Computed values

| Crystal | System | Method | Remark | Et − Ev (+2/+1), 4H-SiC [eV] |
|---|---|---|---|---|
| Si vacancy with added 4 H near the interface of SiO2 on the polar faces of 4H-SiC | 0.7 Å into the 4H-SiC from interface 1, the Si face, (0001), of 4H-SiC against SiO2 | HSE06 hybrid DFT | one site in one model; a metastable level; a broken-symmetry spin state; its depth differs with its charge; this method missed its lab check | 0.88 |